Computed values

| Crystal | Space group | System | Method | Remark | Result |
|---|---|---|---|---|---|
| Cs4Fe2O5 | C2/c | point defect Mg_Fe, site fraction 1/8 | PBEsol | not the ground state | substitution energy E_sub -2.43 eV |
| (001)-oriented KGaH2 surface | Cmcm | 9.0 Å thick | r²SCAN | - | ionisation energy 2.99 eV |
| (10-10)-oriented iron diboride surface | P6_3/mmc | 9.6 Å thick | PBEsol+DMFT | - | max. long-lived d moment (PM state) 0.741 μB; max. instantaneous d moment 1.821 μB; quasiparticle mass enhancement factor m*/m_b 1.675 |
| La6In2O | Fm-3m | neutral point defect La_In, 36-atom cell, μ_i = μ_i(pure element) | r²SCAN | - | defect formation energy 2.40 eV |
| Mg2Zn5O7 | C2/m | point defect Ag_Zn (site 1 of 3), site fraction 1/15 | PBEsol | - | substitution energy E_sub 3.55 eV |
| (010)-oriented CsH2I surface | Pmmn | 11.1 Å thick | PBEsol | - | conduction band minimum below the vacuum level 1.12 eV |
| TiSi4C5 | Cm | - | LDA | - | computed max. energy gap near E_F 1.312 eV; computed gap between the highest occupied and lowest unoccupied levels 1.312 eV |
| Ni3Cu4 | R3m | point defect Ag_Cu (site 1 of 4), 25% Ag-doped | PBEsol+DMFT | - | max. long-lived d moment (PM state) 0.340 μB; max. instantaneous d moment 1.021 μB |